Computed values

Q: What does DFT-r2SCAN give for monoclinic Sc<sub>6</sub>P<sub>5</sub>S (C2/m, No. 12)?
A: The mean Bader basin volume (Sc) is 10.5 Å³, the mean Bader basin volume (P) is 27.0 Å³ and the mean Bader basin volume (S) is 25.3 Å³.

Q: What does DFT-r2SCAN give for IrPdB (P21/m)?
A: The mean Bader basin volume (Ir) is 16.0 Å³, the mean Bader basin volume (Pd) is 15.4 Å³ and the mean Bader basin volume (B) is 6.2 Å³.

Task: estimate the r²SCAN+rVV10 result for monoclinic TlBr<sub>3</sub> (C2/m, No. 12).
Answer: mean Bader basin volume (Tl) 19.3 Å³ and mean Bader basin volume (Br) 36.3 Å³

Q: What does DFT-r2SCAN give for monoclinic La<sub>4</sub>In<sub>2</sub>S (C2/m, No. 12)?
A: The mean Bader basin volume (La) is 29.3 Å³, the mean Bader basin volume (In) is 40.7 Å³ and the mean Bader basin volume (S) is 27.7 Å³.

Task: estimate the DFT-r2SCAN result for Cd2P2O7·2H2O (P-1).
Answer: mean Bader basin volume (Cd) 14.4 Å³, mean Bader basin volume (H) 1.8 Å³, mean Bader basin volume (P) 2.8 Å³ and mean Bader basin volume (O) 15.0 Å³

Q: What does r²SCAN+rVV10 give for K3Y3ZrTe8 (R-3m)?
A: The mean Bader basin volume (K) is 22.6 Å³, the mean Bader basin volume (Y) is 16.4 Å³, the mean Bader basin volume (Zr) is 15.6 Å³ and the mean Bader basin volume (Te) is 49.8 Å³.

Task: estimate the DFT-r2SCAN result for tetragonal Pa<sub>3</sub>Hg (P4/mmm, No. 123).
Answer: mean Bader basin volume (Pa) 24.2 Å³ and mean Bader basin volume (Hg) 24.3 Å³

Task: estimate the DFT-r2SCAN result for orthorhombic Cu<sub>2</sub>MoO<sub>4</sub> (Fddd, No. 70).
Answer: mean Bader basin volume (Cu) 15.2 Å³, mean Bader basin volume (Mo) 11.3 Å³ and mean Bader basin volume (O) 15.3 Å³

Task: estimate the DFT-r2SCAN result for tetragonal In<sub>3</sub>Sn<sub>4</sub> (I4/mmm, No. 139).
Answer: mean Bader basin volume (In) 26.2 Å³ and mean Bader basin volume (Sn) 27.7 Å³

Q: What does DFT-r2SCAN give for orthorhombic Sr<sub>3</sub>Rh<sub>2</sub> (Cmmm, No. 65)?
A: The mean Bader basin volume (Sr) is 28.3 Å³ and the mean Bader basin volume (Rh) is 34.5 Å³.

Task: estimate the r²SCAN+rVV10 result for monoclinic YPaS<sub>4</sub> (C2/m, No. 12).
Answer: mean Bader basin volume (Y) 14.7 Å³, mean Bader basin volume (Pa) 18.8 Å³ and mean Bader basin volume (S) 32.0 Å³

Task: estimate the DFT-r2SCAN result for orthorhombic Ca<sub>2</sub>ZrS<sub>4</sub> (Pbam, No. 55).
Answer: mean Bader basin volume (Ca) 13.6 Å³, mean Bader basin volume (Zr) 12.6 Å³ and mean Bader basin volume (S) 30.1 Å³

Task: estimate the DFT-r2SCAN result for tetragonal Pd<sub>2</sub>PtAg<sub>9</sub> (P4/mmm, No. 123).
Answer: mean Bader basin volume (Pd) 17.3 Å³, mean Bader basin volume (Pt) 19.5 Å³ and mean Bader basin volume (Ag) 16.1 Å³

Q: What does DFT-r2SCAN give for ZrP2 (Pnma)?
A: The mean Bader basin volume (Zr) is 12.6 Å³ and the mean Bader basin volume (P) is 18.9 Å³.

Q: What does DFT-r2SCAN give for monoclinic AgBiF<sub>5</sub> (C2/c, No. 15)?
A: The mean Bader basin volume (Ag) is 16.8 Å³, the mean Bader basin volume (Bi) is 16.9 Å³ and the mean Bader basin volume (F) is 16.6 Å³.

Task: estimate the DFT-r2SCAN result for cubic ZrIrPdIn (F-43m, No. 216).
Answer: mean Bader basin volume (Zr) 12.8 Å³, mean Bader basin volume (Ir) 23.0 Å³, mean Bader basin volume (Pd) 18.4 Å³ and mean Bader basin volume (In) 15.8 Å³